First-principles data

RPBE gives Th diffusion along the Σ5 (001) twist grain boundary in fcc Ir (remark: the same calculation in r2SCAN missed its lab check) a migration barrier of the pair of substitutional Th and a vacancy on Ir sites (along [310]) of 4.09 eV and a migration barrier of the pair of substitutional Th and a vacancy on Ir sites (along [-130]) of 4.09 eV.